First-principles data

r2SCAN gives Zr on an interstitial site at the 90° Lomer dislocation in elemental silicon (space group Fd-3m) (Burgers vector 1/2⟨110⟩, line along ⟨110⟩, glide plane (001), core structure: 5/7 ring, one defect per 15.4 Å of line) (remark: not checked against measurements; the crystal between the cell's cores is strongly sheared) a transition level above the bulk valence band (+1/0, in the bulk) of 0.64 eV and a transition level above the bulk valence band (0/-1, in the bulk) of 0.70 eV.
r2SCAN gives fluorine replacing carbon at the silicon-core 90° Shockley partial basal dislocation in carborundum (space group P6₃mc) (4H polytype, Burgers vector 1/3⟨1-100⟩, line along ⟨11-20⟩, glide plane (0001), core structure: glide set, with the single-period reconstruction, one defect per 12.3 Å of line) (remark: not checked against measurements) a transition level above the bulk valence band (+1/0, at the core) of 1.72 eV, a transition level above the bulk valence band (0/-1, at the core) of 1.81 eV, a transition level above the bulk valence band (+3/+1, in the bulk) of 0.74 eV, a transition level above the bulk valence band (+1/0, in the bulk) of 2.42 eV and a transition level above the bulk valence band (0/-1, in the bulk) of 2.60 eV.
r2SCAN predicts that Cu on Ga's site at the perfect screw dislocation in GaAs (space group F-43m) (Burgers vector 1/2⟨110⟩, line along ⟨110⟩, core structure: glide set, reconstructed with a double period, one defect per 16.0 Å of line) (remark: not checked against measurements) has a transition level above the bulk valence band (0/-1, at the core) of 0.46 eV, a transition level above the bulk valence band (-1/-2, at the core) of 0.64 eV, a transition level above the bulk valence band (+1/0, in the bulk) of 0.01 eV, a transition level above the bulk valence band (0/-1, in the bulk) of 0.12 eV and a transition level above the bulk valence band (-1/-2, in the bulk) of 0.40 eV.